| Crystal | Space group | System | Method | Remark | Result |
|---|---|---|---|---|---|
| Y2Fe2Ga | Immm | on the lattice of Y2Ru2Ga | DFT (r2SCAN) | - | theoretical band-gap energy 0.00 eV |
| YScF6 | Fm-3m, cubic | - | DFT-LDA | - | average volume per atom 17.6 Å³/atom |
| BiSbAs2 | R3m | - | optPBE-vdW | without LO-TO splitting | highest-frequency Γ mode without LO–TO splitting 206 cm⁻¹ |
| ThTlInF6 | P-6, hexagonal | +3% biaxial strain in the (0001) plane | DFT (PBEsol) | - | average volume per atom 17.8 Å³/atom |